Calculated properties

| Compound | Case | Functional | Remark | Result |
|---|---|---|---|---|
| gaseous NCO | name: the neutral radical of the isocyanato ligand | G0W0@ωB97X-D3(BJ)//ωB97X-D3(BJ) | not checked against measurements | binding energy of occupied level 13, counted from the highest, with levels of like energy grouped 35.5 eV |
| gaseous IMe | name: 1,3-dimethylimidazol-2-ylidene | G0W0@ωB97X-D3(BJ)//ωB97X-D3(BJ) | - | binding energy of occupied level 13, counted from the highest, with levels of like energy grouped 18.7 eV; binding energy of occupied level 14, counted from the highest, with levels of like energy grouped 19.5 eV |
| gaseous SiF3(OiPr) | name: trifluoro(isopropoxy)silane | G0W0@ωB97X-D3(BJ)//ωB97X-D3(BJ) | - | binding energy of occupied level 13, counted from the highest, with levels of like energy grouped 18.3 eV; binding energy of occupied level 14, counted from the highest, with levels of like energy grouped 18.4 eV; binding energy of occupied level 15, counted from the highest, with levels of like energy grouped 19.9 eV |
| gaseous CoCp(NH3) | name: ammine(cyclopentadienyl)cobalt | G0W0@ωB97X-D3(BJ)//ωB97X-D3(BJ) | not checked against measurements | binding energy of occupied level 13, counted from the highest, with levels of like energy grouped 13.9 eV; binding energy of occupied level 14, counted from the highest, with levels of like energy grouped 16.5 eV; binding energy of occupied level 15, counted from the highest, with levels of like energy grouped 16.9 eV; binding energy of occupied level 16, counted from the highest, with levels of like energy grouped 18.3 eV; binding energy of occupied level 17, counted from the highest, with levels of like energy grouped 21.4 eV; binding energy of occupied level 18, counted from the highest, with levels of like energy grouped 25.8 eV |